When CH4 adsorbed on bare Ru(0001) (coverage 0.99 per nm², intact) is calculated with rev-vdW-DF2 (remark: the same calculation in r2SCAN+rVV10 missed its lab check), the E_slab+ads − E_slab − E_ads,free is -0.12 eV.
When substitutional aluminum on the silicon site in quartz (O2Si) (P3221, No. 154) (lowest-energy structure taken separately for each charge) is calculated with HSEsol (remark: not checked against measurements), the (0/+1) donor level above the valence band is 0.15 eV, the d(ET − EV)/dp, +1/0 level is -6 meV/GPa and the shift per unit pressure of the (+1/0) trap depth measured from the conduction band edge, EC − ET is 110 meV/GPa.
We ran HSE06 on r2SCAN geometries on a Ga atom (bonded to 4 O; 3.65 Å from the defect) at an O vacancy holding one H (charge -1; as H on metal; the missing O was bonded to 2 Ga and 1 Zn; nearest metals Zn at 1.5 Å, Ga at 1.7 Å, Ga at 2.1 Å, In at 3.3 Å and In at 3.8 Å) in low-density non-crystalline InGaZnO4 (mass density 5.24 g/cm³) (remark: such values missed their lab check; a learned potential made the glass; metals trap two of the electrons, and in HSE06 such forms are almost never as stable as charge +1) and found that its gallium-71 quadrupolar coupling C_Q is 18.2 MHz.
When the gas-phase dissociation AlCl2(NHtBu) → AlCl2 + NHtBu is calculated with PBE0-D3(BJ)//ωB97X-D3(BJ) (remark: not checked against measurements), the bond dissociation energy D_0 is 4.08 eV.
We ran r2SCAN + spin-orbit coupling on hcp Hf (after r2SCAN structural relaxation) and found that its ballistic conductance per unit area across the (0001) plane is 0.552 ×10¹⁵ S/m², its ballistic conductance per unit area across the (10-10) plane is 0.498 ×10¹⁵ S/m², its ballistic conductance per unit area across the (11-20) plane is 0.508 ×10¹⁵ S/m² and its ballistic conductance per unit area across the (10-11) plane is 0.513 ×10¹⁵ S/m².
When substitutional antimony on the aluminum site in α-Al2O3 (R-3c, No. 167) (N↑ − N↓ equivalent to 0 μB at q = +2 and 1 μB at q = +1) is calculated with r²SCAN (remark: one charge is never the lowest (negative U); such energies were too low in their lab check), the Eem for electron capture at q = +2 (vertical, if radiative) is 1.72 eV, the vertical optical transition energy for electron ionization at q = +1 is 5.43 eV, the vertical emission energy for radiative hole capture at charge state +1 is 1.72 eV and the E_opt (vertical), hole photoionization to the valence band from charge +2 is 5.43 eV.
When the reaction [CHO2]* + HfCl4 → Cl* + [CHO2]HfCl3 at a full inhibitor layer of HCOOH (bound by HCOOH + NH2* → CHO2* + NH3; 4.3 per nm²), less one molecule per cell, on amorphous Si3N4 with 4.3 NH2 and 4.3 NH per nm² (1.16 nm² cell) is calculated with rev-vdW-DF2//r2SCAN+rVV10 (remark: not checked against measurements; an unconfirmed saddle; its edge-sharing tetrahedra may be unusually reactive; one patch of a glass that a learned potential made; the slab has a lower form), the energy of the transition state with respect to the separated reactants is -0.08 eV and the ETS − EIS, with the adsorbed state as initial state (IS) is 1.21 eV.
We ran RPBE//rev-vdW-DF2 on Cu(CH3N(CH3)CH2CH(CH2)O)(dmap) adsorbed on Al-terminated θ-CuAl2(001) (dmap: 1-dimethylamino-2-propoxide) (remark: the same calculation in rev-vdW-DF2 missed its lab check; a bond is so stretched that an adsorbate may be little more than its pieces) and found that its ΔEf (vs. Cu(s), CH4(g), H2O(g), NH3(g), H2(g)) is 11.18 eV.
We ran r2SCAN (VASP) on P on Ag's site at the intrinsic stacking fault on (111) in Ag (Fm-3m) (relative to its site in the bulk) (remark: not checked against measurements) and found that its segregation energy in a hexagonally stacked layer 1.2 Å from the fault centre is -0.044 eV, its E_seg (cubic stacking, 3.6 Å from the fault midplane) is -0.019 eV, its E_seg (cubic stacking, 5.9 Å from the fault midplane) is -0.006 eV and its E_seg (cubic stacking, 10.7 Å from the fault midplane) is -0.001 eV.
We ran HSE06 on r2SCAN geometries on an In atom (bonded to 5 O; 2.74 Å from the defect) at interstitial H (charge +1; as a hydroxyl; nearest metals In at 2.5 Å, Zn at 2.5 Å, In at 2.7 Å, In at 2.7 Å and Zn at 2.7 Å) in a-InGaZnO (In:Ga:Zn = 1:1:2) (remark: such values missed their lab check, which had only other elements; a learned potential made the glass; the sign means little, as η is near 1) and found that its C_Q (e²qQ/h) of ¹¹⁵In is -196 MHz.
We ran r2SCAN+rVV10 on the etch step (*Si)3Si• + BCl3(g) → (*Si)3SiCl + BCl2(g) (the dangling bond taking Cl from BCl3) on Si(111) with one F on each top Si atom (periodic surface cell, 1.15 nm² in area) and found that its zero-point correction to the activation barrier from the adsorbed state is -0.04 eV, its zero-point energy correction to the transition-state energy, relative to the separated reactants is -0.03 eV, its zero-point energy contribution to the adsorption energy prior to reaction is 0.01 eV and its zero-point vibrational energy correction to the overall reaction energy, separated reactants to separated products is -0.04 eV.
We ran LDA on Sb-substituted wurtzite AlN (4.17% cation-site substitution) (zero pressure, one Al46Sb2N48 SQS, single-domain state) (remark: not checked against measurements) and found that its second-order elastic constant C11 is 372 GPa, its second-order elastic constant C12 is 140 GPa, its second-order elastic constant C13 is 108 GPa, its second-order elastic constant C33 is 354 GPa and its second-order elastic constant C44 is 98 GPa.